{"formula": "amorphous mixed oxide of indium, gallium and zinc in the atomic proportions 1:3:2", "case": "O atom (bonded to 1 Ga and 3 Zn; 3.96 Å from the defect) at an O vacancy (charge +2; the missing O was bonded to 2 Ga and 1 Zn; nearest metals Ga at 1.9 Å, Zn at 2.6 Å, Ga at 2.6 Å, Ga at 3.3 Å and Zn at 3.4 Å)", "xc": "DFT (r2SCAN)", "remark": "not checked against measurements; a learned potential made the glass; without the cell's charged background, about 0.2 eV higher per unit of positive charge; with the core hole its sign may differ", "initial-state O 1s binding-energy shift (relative to its element's mean in the defect-free film) [eV]": -0.45, "initial-state O 1s binding-energy shift (relative to the same atom without the defect) [eV]": -0.09}